Q: What does HSE12s give for AuAg2SnBi [P3m1]?
A: The calculated band gap E_g is 0.00 eV.

Q: What does LDA give for C6H6Se4 [P2_1, no. 4] (at 2 GPa)?
A: The calculated band gap E_g is 0.63 eV.

Task: estimate the HSE06+D3 result for the niobium sulfide Nb2S9 [C2/c, no. 15].
Answer: calculated band gap E_g 2.16 eV

Q: What does PBEsol give for the tantalum niobium molybdenum arsenide TaNb2MoAs4 [Pmm2, no. 25]?
A: The calculated band gap E_g is 0.00 eV.

Q: What does PBEsol give for the manganese iron silicide MnFe14Si [Cmmm, no. 65] (+2.25% uniaxial strain along [100])?
A: The calculated band gap E_g is 0.00 eV.

Q: What does r2SCAN give for scheelite-type BaWO4 [I41/a] (-3.6% uniaxial strain along [001], other dimensions held)?
A: The calculated band gap E_g is 5.10 eV.

Q: What does PBEsol give for Ca5MgSTe5 [Cm, no. 8] (+1.5% biaxial strain in the (100) plane, other dimensions held)?
A: The calculated band gap E_g is 1.50 eV.

Q: What does PBEsol give for Hf5Al2C3 [R-3m]?
A: The calculated band gap E_g is 0.00 eV.

Task: estimate the DD-r2SCANH result for LaH2I [R-3m].
Answer: calculated band gap E_g 3.60 eV

Task: estimate the r2SCAN result for the barium ytterbium nickel oxide BaYb2NiO5 [Immm, no. 71] (+0.75% uniaxial strain along [001]) (remark: 4f levels left out).
Answer: calculated band gap E_g 1.44 eV

Q: What does HSE06 give for AlAs2Ga3Sb2 [R3m, no. 160]?
A: The calculated band gap E_g is 0.41 eV.

Task: estimate the HSE06 result for the magnesium mercury zinc telluride Mg2Hg2ZnTe5 [I-4m2, no. 119] (+2% biaxial strain in the (001) plane).
Answer: calculated band gap E_g 1.26 eV